gallia (Ga<sub>2</sub>O<sub>3</sub>) in C2/m, No. 12, β-gallia-type structure, axes b < c < a, β = 104°, in compression along [100], other stresses relaxed; r2SCAN meta-GGA; lowest normal-mode frequency of a small supercell at 8% compression strain (center-of-mass translations omitted, negative for an unstable mode) 3.30 THz
sapphire (aluminium oxide), substitutional bismuth on the aluminum site, charge 0, atom: Bi with 6 O at 2.14 to 2.34 Å, part of the defect; r2SCAN meta-GGA; ground-state q<sub>Bader</sub>(Bi) 1.97 e
reaction Ru(Me-amd)2(CO)2(g) + 4 NH3(g) → Ru(s) + 8 HCN(g) + 2 CO(g) + 11 H2(g), Me-amd: N,N'-dimethylacetamidinate; ωB97M-V with measured sublimation enthalpies (remark: this method missed its lab check); enthalpy change of the reaction at 298 K 13.91 eV
α-cristobalite SiO<sub>2</sub>(101) surface with 4.9 single silanol groups per nm², Cl atom (in Cl3H2HfO2Y; bonded to Hf; accepting an H bond from O; one of 3 alike) of the adsorbed product of the step Y-O-H* + HfCl4 → Y-O-HfCl3* + HCl (earlier: YCp3 binds at O-H and loses Cp as CpH, then H2O replaces the grafted group's Cp with OH, releasing CpH (twice)), coverage 0.61 per nm²; r²SCAN ΔSCF on r²SCAN+rVV10 geometries (remark: not checked against measurements; one OH had gained or lost an atom beforehand, which the equation doesn't show; the product may have lower forms); Cl 2p3/2 core-electron binding energy shift (ΔCEBE) relative to Cl bound to Hf in an isolated HfCl<sub>4</sub> molecule -0.74 eV; Cl 2p3/2 CLS in the initial-state approximation, relative to Cl bonded to Hf in isolated HfCl<sub>4</sub> molecules -0.19 eV; final-state contribution to the Cl 2p3/2 core-level shift relative to Cl bonded to Hf in gas-phase HfCl<sub>4</sub> -0.55 eV
Al(CH3CH(CH2)CH3)2Cp adsorbed on Al-terminated Al3Ti(110); detailed balance with unit sticking on r²SCAN+rVV10//rev-vdW-DF2 (remark: the same calculation in rev-vdW-DF2 missed its lab check on binding energies); log10 k<sub>des</sub> (s⁻¹) at 200 °C 10.2; log10 k<sub>des</sub> (s⁻¹) at 300 °C 11.6; log10 k<sub>des</sub> (s⁻¹) at 400 °C 12.5
bcc Mo Σ3 (111)[1-10] symmetric tilt GB with Ta at the boundary, substituting for Mo, 1.45 solute atoms per nm²; PBEsol + Landauer transport (remark: the same calculation in r2SCAN missed its lab check on pure metals' clean boundaries; the solute hardly binds there; the solute's site lies off the boundary plane; may not be converged); solute-induced increase in specific grain boundary resistance 0.008 fΩ m²; specific resistance 0.781 fΩ m²; electron reflection coefficient R (mean) 49.4 %; Landauer conductance per unit cross-sectional area 0.6334 ×10¹⁵ S/m²
non-crystalline Si<sub>3</sub>N<sub>4</sub> with 4.3 surface NH<sub>2</sub> and 4.3 surface NH per square nanometer, MoO2Br2 adsorbed on a full inhibitor layer of acetylacetone (enol) (bound by Hacac + NH2* → C5H7O2* + NH3; 3.4 per nm²), less one molecule per cell,, 1.16 nm² cell; HSE06-D3(BJ)//r²SCAN+rVV10 (remark: not checked against measurements; one patch of a glass that a learned potential made; the slab has a lower form); ΔE<sub>ads</sub> for the molecularly adsorbed state (negative = stable) -0.98 eV
single Xe atom on pristine freestanding graphene; transition-state theory on HSE06-D3(BJ) on r²SCAN+rVV10 geometries (remark: not checked against measurements; bonds of the sheet break open; rough, by a factor of ten or more; no tunnelling); log₁₀ of the per-pore translocation rate in s⁻¹ from gas at 25 °C and 1 bar -347.6; log₁₀ of the per-pore translocation rate in s⁻¹ from gas at 400 °C and 1 bar -151.0
Hf<sub>0.5</sub>Zr<sub>0.5</sub>O<sub>2</sub>:Sc (Pca2₁, 6.25% cation-site substitution, 1.56% of O sites vacant for charge balance), (111) film at +3% biaxial strain, one quasi-random Hf15Zr15Sc2O63 cell, uniform polarization reversal through the tetragonal structure; HSE06 on r²SCAN+rVV10 geometries (remark: not checked against measurements); energy barrier for polarization reversal 21.7 meV per formula unit
aqueous complexation reaction [Co(H<sub>2</sub>O)<sub>6</sub>]³⁺ + HO<sub>2</sub>⁻ = [Co(HO<sub>2</sub>)(H<sub>2</sub>O)<sub>5</sub>]²⁺ + H<sub>2</sub>O, ligand, in any protonation state: peroxide; r²SCAN-D4/SMD//B3LYP-D4 with 12 explicit outer waters (remark: the same calculation in ωB97M-V/SMD missed its lab check; the method's mean absolute error on like measurements is 1.9 log units; a ligand is largely a radical, so the oxidation state is only formal); base-10 logarithm of the binding constant K at 25 °C 7.0
ZrO<sub>2</sub>:Ba (Pca2₁, 6.25% cation-site substitution, 3.12% of O sites vacant for charge balance), stress-free, one quasi-random Zr30Ba2O62 cell, uniform polarization reversal with oxygen crossing the cation planes, through Pbcm; DFT (PBEsol) (remark: not checked against measurements); energy barrier for polarization reversal 114.6 meV per formula unit; energy of the switched state relative to the initial state, with the dopant sites unchanged 0.1 meV per formula unit; spontaneous polarization P<sub>s</sub> (half the switched charge along c) 60.4 μC/cm2
near-interface O vacancy at Al<sub>2</sub>O<sub>3</sub> on cation-terminated In<sub>0.5</sub>Ga<sub>0.5</sub>As(001), 3.3 Å into the amorphous Al2O3 from interface 2, the lower cation-terminated (001) face of In0.5Ga0.5As against Al2O3, at a site bonded to 3 Al; r2SCAN meta-GGA (remark: one site in one model; one charge is only metastable; the same calculation in HSE06 missed its lab check); trap energy E<sub>T</sub> − E<sub>V</sub> for the +1/0 transition, with respect to the In<sub>0.5</sub>Ga<sub>0.5</sub>As valence band 0.25 eV